Calculated properties

CsPbSb [P3m1], temperature: 600, bands: hse06, carriers: holes, doping: 19 by derived from strained cells' stresses (r2SCAN) -> speed of longitudinal sound 2.4 km/s
CsPbAs [P63mc] by derived from strained cells' stresses (r2SCAN+rVV10) -> speed of longitudinal sound 2.6 km/s